First-principles data

Calculations on the (001) surface of Y2Zr2N3 (C2/m) (5.5 Å film) with GAM (remark: doubtful: it includes the strain energy of another functional's geometry) yield a surface energy per unit area of 1.78 J/m2.
With DFT-PBEsol, we obtain for the (010) surface of CuInSTe (Cc) (12.4 Å film) a surface energy per unit area of 0.39 J/m2.
Calculations on a rhombohedral MgRh4Zn3(11-20) slab (R-3m) (thickness t = 8.5 Å) with DFT (r2SCAN) yield a surface energy per unit area of 1.83 J/m2.
With WC, we obtain for a tetragonal In2GeS(110) slab (I-42d) (thickness t = 6.3 Å) (remark: doubtful: it includes the strain energy of another functional's geometry) a surface energy per unit area of 0.53 J/m2.
Calculations on the (001) surface of Zr4TaN4 (I4/m) (4.6 Å film) with optPBE-vdW (remark: doubtful: it includes the strain energy of another functional's geometry) yield a surface energy per unit area of 1.71 J/m2.
Calculations on the (010) surface of InGaS2Se (Cm) (5.7 Å film) with DFT-PBEsol yield a surface energy per unit area of 0.45 J/m2.
With HISS+SOC, we obtain for a tetragonal LaRhSn3(100) slab (I4mm) (thickness t = 4.7 Å) (remark: doubtful: it includes the strain energy of another functional's geometry) a surface energy per unit area of 0.94 J/m2.
Calculations on the (010) surface of Sc2InGa2N5 (C2/m) (9.0 Å film) with DFT (r2SCAN) yield a surface energy per unit area of 1.00 J/m2.
Calculations on the (10-10) surface of YRu2 (P63/mmc) (9.0 Å film) with PET-OMat-S (machine-learned potential) yield a surface energy per unit area of 1.64 J/m2.
Calculations on the (11-20) surface of KInO2 (P63/mmc) (8.3 Å film) with DFT (r2SCAN) yield a surface energy per unit area of 0.98 J/m2.
Calculations on a trigonal Sc3As2S(10-10) slab (P-3m1) (thickness t = 9.8 Å) with DFT-PBEsol yield a surface energy per unit area of 1.96 J/m2.
Calculations on a monoclinic Cd3Zn2S5(100) slab (C2) (thickness t = 17.9 Å) with PET-OMat-S+D3(BJ) (machine-learned potential) yield a surface energy per unit area of 0.97 J/m2.
With DFT (LDA), we obtain for a tetragonal MoAl4(100) slab (I4/m) (thickness t = 16.4 Å) (remark: doubtful: it includes the strain energy of another functional's geometry) a surface energy per unit area of 1.99 J/m2.
Calculations on an orthorhombic Sr2Sn(001) slab (Pnma) (thickness t = 20.0 Å) with DFT-PBEsol yield a surface energy per unit area of 0.58 J/m2.
Calculations on a tetragonal Sc5Ir4In(101) slab (P4/mmm) (thickness t = 9.2 Å) with DFT-PBEsol yield a surface energy per unit area of 2.14 J/m2.
Calculations on the (001) surface of TiCoAl (Cmcm) (10.0 Å film) with DFT (LDA) (remark: doubtful: it includes the strain energy of another functional's geometry) yield a surface energy per unit area of 2.38 J/m2.
Calculations on a cubic MgMnRhPt(110) slab (F-43m) (thickness t = 8.6 Å) with MACE-MPA-0 (machine-learned potential) yield a surface energy per unit area of 1.47 J/m2.
With DFT (r2SCAN), we obtain for the (001) surface of EuH2 (Pnma) (10.4 Å film) (remark: doubtful: it includes the strain energy of another functional's geometry) a surface energy per unit area of 0.82 J/m2.
Calculations on a tetragonal Ag4Cu(001) slab (P4/nmm) (thickness t = 19.1 Å) with r2SCAN+D3(BJ) yield a surface energy per unit area of 1.41 J/m2.
Calculations on a monoclinic InGa2AlS6(001) slab (C2/c) (thickness t = 12.4 Å) with DFT (LDA) (remark: doubtful: it includes the strain energy of another functional's geometry) yield a surface energy per unit area of 0.59 J/m2.
With SevenNet-l3i5 (machine-learned potential), we obtain for a rhombohedral LaRuCo2(11-20) slab (R3m) (thickness t = 4.1 Å) a surface energy per unit area of 1.44 J/m2.
With PET-MAD-S 1.6 (machine-learned potential), we obtain for a hexagonal V2SiN2S2(11-20) slab (P-6m2) (thickness t = 4.5 Å) a surface energy per unit area of 1.70 J/m2.
Calculations on a monoclinic Cs2SrZn2Se4(010) slab (C2/m) (thickness t = 8.5 Å) with MACE-MPA-0+D3(BJ) (machine-learned potential) yield a surface energy per unit area of 0.58 J/m2.
Calculations on a tetragonal FeAl3(001) slab (P42/mnm) (thickness t = 15.7 Å) with PET-OMat-S (machine-learned potential) yield a surface energy per unit area of 2.05 J/m2.
With r2SCAN+rVV10, we obtain for a rhombohedral Ba2RhNi(11-20) slab (R3m) (thickness t = 4.2 Å) a surface energy per unit area of 0.73 J/m2.
With DFT (LDA), we obtain for the (101) surface of Pt4AgCu5 (P4/mmm) (8.1 Å film) (remark: doubtful: it includes the strain energy of another functional's geometry) a surface energy per unit area of 2.46 J/m2.
With PET-MAD-S 1.6 (machine-learned potential), we obtain for a monoclinic LaPtGe3(100) slab (P2/m) (thickness t = 17.0 Å) a surface energy per unit area of 1.04 J/m2.
Calculations on a monoclinic CsTlTeSe2(010) slab (C2/m) (thickness t = 8.1 Å) with PBEsol+D3(BJ) (remark: doubtful: it includes the strain energy of another functional's geometry) yield a surface energy per unit area of 0.44 J/m2.
Calculations on an orthorhombic SrCuS2(001) slab (Cmcm) (thickness t = 6.8 Å) with DFT-PBEsol yield a surface energy per unit area of 0.75 J/m2.
With hybrid DFT (HSE06), we obtain for a trigonal BaV2F6(11-20) slab (P-31m) (thickness t = 11.0 Å) (remark: not the ground state) a surface energy per unit area of 0.63 J/m2.
With PET-OMat-S (machine-learned potential), we obtain for an orthorhombic V5Ir(010) slab (Cmmm) (thickness t = 12.5 Å) a surface energy per unit area of 3.03 J/m2.
Calculations on a monoclinic V5Pd(100) slab (C2/m) (thickness t = 17.7 Å) with DFT (r2SCAN) yield a surface energy per unit area of 3.12 J/m2.